Formula & Space group & Case & Functional & Remark & Result \\
\hline
Ti$_{6}$PdPt intermetallic & No. 200 & (110) in-plane biaxial strain of +2.25% & DFT-r2SCAN & - & mean density of states in a window of roughly ±0.2 eV centred on E$_{F}$ 1.215 states/eV per atom; strain-induced change in total energy 9.099 meV per atom; direction-averaged in-plane stress σ$_{ip}$ (positive for tension) 4.025 GPa \\
Y$_{2}$C electride & No. 166 & (0001) in-plane biaxial strain of -1.6% & HSE12s & - & mean density of states in a window of roughly ±0.2 eV centred on E$_{F}$ 0.638 states/eV per atom; mean Fermi speed 2.516 10⁵ m/s; strain-induced change in total energy 7.701 meV per atom; direction-averaged in-plane stress σ$_{ip}$ (positive for tension) -3.396 GPa \\
Z-phase TaCrN & P4/nmm & +1.5% biaxial strain in the (001) plane, other dimensions held & AM05 & - & mean density of states in a window of roughly ±0.2 eV centred on E$_{F}$ 0.382 states/eV per atom; strain-induced change in total energy 12.71 meV per atom; direction-averaged in-plane stress σ$_{ip}$ (positive for tension) 12.17 GPa \\
Zr2CrN & R-3m & - & HSE03 & - & mean density of states in a window of roughly ±0.2 eV centred on E$_{F}$ 0.451 states/eV per atom; electron spin polarization in an energy window around E$_{F}$ 12.94 %; maximum local spin moment 4.243 μ_B \\
Mo$_{3}$In intermetallic & No. 123 & - & HSE12s & - & mean density of states in a window of roughly ±0.2 eV centred on E$_{F}$ 0.454 states/eV per atom; mean Fermi speed 4.073 10⁵ m/s; G$_{H}$ 91.89 GPa; E$_{VRH}$ 234.8 GPa; c$_{11}$ 272.1 GPa; c$_{12}$ 145.0 GPa \\
Cu1 Ge1 Hf1 Si1 & No. 129 & - & r²SCAN+SOC & - & mean density of states in a window of roughly ±0.2 eV centred on E$_{F}$ 0.369 states/eV per atom \\
CoPt4Ni & P4/mmm & +2.25% uniaxial strain along [100] & DFT-r2SCAN & - & mean density of states in a window of roughly ±0.2 eV centred on E$_{F}$ 0.791 states/eV per atom; electron spin polarization in an energy window around E$_{F}$ -53.73 %; maximum local spin moment 2.241 μ_B; strain-induced change in total energy 6.607 meV per atom; axial stress under uniaxial loading (tensile positive) 6.277 GPa \\
PtCu$_{2}$ intermetallic & No. 225 & - & DFT-HSE06 & - & mean density of states in a window of roughly ±0.2 eV centred on E$_{F}$ 0.263 states/eV per atom; mean Fermi speed 4.119 10⁵ m/s \\
BaAgZn2Ga & Imm2 & at 4 GPa & DFT (LDA) & - & mean density of states in a window of roughly ±0.2 eV centred on E$_{F}$ 0.477 states/eV per atom \\
PtVTe3S & P3m1 & - & rVV10 & - & mean density of states in a window of roughly ±0.2 eV centred on E$_{F}$ 0.598 states/eV per atom; electron spin polarization in an energy window around E$_{F}$ 53.38 %; G$_{H}$ 18.22 GPa; E$_{VRH}$ 48.18 GPa; c$_{11}$ 95.38 GPa; c$_{12}$ 43.87 GPa \\
CdAlF$_{6}$ (cadmium aluminum fluoride) & No. 166 & using the CdTlF$_{6}$ cell parameters & DFT-HSE06 & - & mean density of states in a window of roughly ±0.2 eV centred on E$_{F}$ 1.424 states/eV per atom \\
Ti$_{5}$WC$_{3}$ (titanium tungsten carbide) & No. 156 & - & DFT-HSE06 & doubtful & mean density of states in a window of roughly ±0.2 eV centred on E$_{F}$ 0.477 states/eV per atom \\